Simulation summary

Mo3S4SeTe [Cm] by optB86b-vdW => calculated min. direct gap 1.401 eV